{"formula": "C12H10Br2N2", "sg": "P21/c", "xc": "r2SCAN+rVV10", "effective mass m_n* for electrons 17° away from [101] [mₑ]": 0.77, "electron effective mass along the b axis [mₑ]": 1.1, "effective mass m_n* for electrons 22° away from [10−1] [mₑ]": 20}